Calculated properties

HfZrTi2Si8 [Cm] (biaxial ε∥ = -0.5%, (001) plane) was studied in PBE, where its lattice constant a equals 7.199 Å, its lattice constant b equals 7.206 Å, its lattice constant c equals 7.343 Å, its density equals 5.307 g/cm³, its mean distance to the nearest neighbour equals 2.528 Å and its shortest distance from Si to its first shell of neighbours equals 2.400 Å.
Within PBEsol, a sheet of SnCuO2 is found to have a lattice constant a of 3.777 Å, a mean distance to the nearest neighbour of 1.997 Å and a height between the outermost atoms of 1.524 Å.
Within LDA, B2TaNbO8 [I-4m2] (under uniaxial strain of +1% in the [110] direction) is found to have a lattice constant a of 6.191 Å, a lattice constant c of 5.448 Å, a density of 6.735 g/cm³, a mean distance to the nearest neighbour of 1.557 Å, a shortest distance from O to its first shell of neighbours of 1.461 Å and a longest distance from O to its first shell of neighbours of 1.463 Å.
Ga3As2Sb [Imm2] (biaxial ε∥ = -1.5%, (001) plane) was studied in PBEsol, where its lattice constant a equals 4.051 Å, its lattice constant b equals 12.14 Å, its lattice constant c equals 5.884 Å, its density equals 5.517 g/cm³, its mean distance to the nearest neighbour equals 2.468 Å and its shortest distance from Ga to its first shell of neighbours equals 2.442 Å.
Within PBEsol, ZnGa6SiN8 [P-42m] is found to have a lattice constant a of 4.468 Å, a lattice constant c of 8.911 Å, a density of 5.825 g/cm³, a mean distance to the nearest neighbour of 1.870 Å, a shortest distance from Si to its first shell of neighbours of 1.773 Å and a longest distance from Si to its first shell of neighbours of 1.773 Å.
LaYCuS4 [I4mm] (5 GPa) was studied in PBEsol, where its lattice constant a equals 4.169 Å, its lattice constant c equals 15.13 Å, its density equals 5.298 g/cm³, its mean distance to the nearest neighbour equals 2.454 Å, its shortest distance from Cu to its first shell of neighbours equals 2.221 Å and its longest distance from Cu to its first shell of neighbours equals 2.248 Å.
Within PBE, MgCu3S4 [P4mm] (8 GPa) is found to have a lattice constant a of 6.230 Å, a lattice constant c of 3.328 Å, a density of 4.412 g/cm³, a mean distance to the nearest neighbour of 2.321 Å, a shortest distance from S to its first shell of neighbours of 2.272 Å and a longest distance from S to its first shell of neighbours of 2.277 Å.
Ti2SiGe [P21/m] (-0.5% biaxial strain in the (001) plane) was studied in PBEsol, where its lattice constant a equals 4.997 Å, its lattice constant b equals 3.615 Å, its lattice constant c equals 13.47 Å, its density equals 5.448 g/cm³, its mean distance to the nearest neighbour equals 2.493 Å and its shortest distance from Si to its first shell of neighbours equals 2.383 Å.
BeSiCO [I212121] was studied in PBEsol, where its lattice constant a equals 4.242 Å, its lattice constant b equals 4.293 Å, its lattice constant c equals 7.996 Å, its density equals 2.970 g/cm³ and its mean distance to the nearest neighbour equals 1.768 Å.
InAl3N4 [P3m1] (at 10 GPa) was studied in PBEsol, where its lattice constant a equals 3.152 Å, its lattice constant c equals 10.30 Å, its density equals 4.719 g/cm³, its mean distance to the nearest neighbour equals 1.885 Å, its shortest distance from N to its first shell of neighbours equals 1.844 Å and its longest distance from N to its first shell of neighbours equals 2.040 Å.
Within r2SCAN, wurtzite AlP [P63mc] (biaxial ε∥ = -3.6%, (11-20) plane) is found to have a lattice constant a of 3.785 Å, a lattice constant c of 6.120 Å, a density of 2.458 g/cm³, a mean distance to the nearest neighbour of 2.323 Å, a shortest distance from P to its first shell of neighbours of 2.323 Å and a longest distance from P to its first shell of neighbours of 2.349 Å. When unstrained AlP (F-43m) is measured, the density is 2.42 g/cm³.
Al4TeSeS2 [P3m1] was studied in r2SCAN+D3(BJ), where its lattice constant a equals 3.738 Å, its lattice constant c equals 16.35 Å, its density equals 3.178 g/cm³, its mean distance to the nearest neighbour equals 2.435 Å, its shortest distance from Te to its first shell of neighbours equals 2.585 Å and its longest distance from Te to its first shell of neighbours equals 2.585 Å.
Within r2SCAN, orthorhombic CoP is found to have a lattice constant a of 5.023 Å, a lattice constant b of 3.249 Å, a lattice constant c of 5.506 Å, a density of 6.646 g/cm³, a mean distance to the nearest neighbour of 2.178 Å and a shortest distance from Co to another atom of 2.178 Å. In experiments on it, a = 5.6 Å (oP8, on the paper's own axes) and the density is 6.24 g/cm³ (MnP type).
Within PBEsol, HfZrO4 [P-4m2] (under uniaxial strain of +1.6% in the [001] direction) is found to have a lattice constant a of 3.563 Å, a lattice constant c of 5.236 Å, a density of 8.335 g/cm³, a mean distance to the nearest neighbour of 2.061 Å, a shortest distance from O to its first shell of neighbours of 2.055 Å and a longest distance from O to its first shell of neighbours of 2.066 Å.
Within PBE, ScBi2FeO6 [R3] (-2% biaxial strain in the (0001) plane) is found to have a lattice constant a of 5.601 Å, a lattice constant c of 14.62 Å, a density of 7.710 g/cm³, a mean distance to the nearest neighbour of 2.064 Å, a shortest distance from Fe to its first shell of neighbours of 1.968 Å and a longest distance from Fe to its first shell of neighbours of 2.171 Å.
Ba2FeSnO6 [P4/mmm] was studied in PBEsol, where its lattice constant a equals 4.053 Å, its lattice constant c equals 7.977 Å, its density equals 6.910 g/cm³, its mean distance to the nearest neighbour equals 2.126 Å, its shortest distance from Sn to its first shell of neighbours equals 2.026 Å and its longest distance from Sn to its first shell of neighbours equals 2.120 Å.
MoGeSi [Pnma] was studied in PBEsol, where its lattice constant a equals 6.199 Å, its lattice constant b equals 3.365 Å, its lattice constant c equals 8.488 Å, its density equals 7.378 g/cm³, its mean distance to the nearest neighbour equals 2.535 Å and its shortest distance from Ge to its first shell of neighbours equals 2.512 Å.
Within PBEsol, B2 WMo is found to have a lattice constant a of 3.141 Å, a density of 15.00 g/cm³ and a mean distance to the nearest neighbour of 2.720 Å.
CuAl2-type CrSb2 (collinear AFM, moments changing sign from one (001) plane to the next) was studied in PBE, where its lattice constant a equals 6.550 Å, its lattice constant c equals 5.978 Å, its density equals 7.653 g/cm³ and its mean distance to the nearest neighbour equals 2.886 Å. Experiment gives CrSb2 (loellingite, Pnnm) a density of 7.25 g/cm³ (80 K).
Within PBE, FeCoW2O8 [P2] (biaxial ε∥ = +2%, (001) plane) is found to have a lattice constant a of 4.794 Å, a lattice constant b of 5.852 Å, a lattice constant c of 4.898 Å, a density of 7.377 g/cm³, a mean distance to the nearest neighbour of 1.904 Å and a shortest distance from Co to its first shell of neighbours of 2.069 Å.
Ti3NbO8 [P2/m] (-1.5% biaxial strain in the (100) plane) was studied in PBE, where its lattice constant a equals 4.792 Å, its lattice constant b equals 2.938 Å, its lattice constant c equals 9.277 Å, its density equals 4.634 g/cm³, its mean distance to the nearest neighbour equals 1.971 Å and its shortest distance from O to its first shell of neighbours equals 1.936 Å.
InAlO3 [R3] was studied in PBEsol, where its lattice constant a equals 5.092 Å, its lattice constant c equals 14.98 Å, its density equals 5.621 g/cm³, its mean distance to the nearest neighbour equals 1.950 Å, its shortest distance from Al to its first shell of neighbours equals 1.883 Å and its longest distance from Al to its first shell of neighbours equals 2.002 Å.
Sc2InAlN4 [P2/m] was studied in PBEsol, where its lattice constant a equals 5.351 Å, its lattice constant b equals 3.157 Å, its lattice constant c equals 5.469 Å, its density equals 5.489 g/cm³, its mean distance to the nearest neighbour equals 2.178 Å and its β of the conventional cell equals 109.6 °.
Within PBE+D3(BJ), BaZrTe6 [Amm2] (biaxial ε∥ = -1.5%, (001) plane) is found to have a lattice constant a of 4.247 Å, a lattice constant b of 4.261 Å, a lattice constant c of 26.26 Å, a density of 6.948 g/cm³, a mean distance to the nearest neighbour of 3.060 Å and a shortest distance from Zr to its first shell of neighbours of 2.949 Å.